DFT results

In the lab, Ru2Si3 (P-4c2) shows a = 5.52 Å (tetragonal). tetragonal Ru<sub>2</sub>Si<sub>3</sub> was studied in DFT (PBEsol), where its a equals 5.550 Å and its unit-cell edge length c equals 8.848 Å. A Cu<sub>Au</sub> center in AuMg<sub>5</sub> (R32) (1 in 4) was studied in PET-OMAD-S (machine-learned potential), where its ΔE<sub>sub</sub> equals 1.40 eV.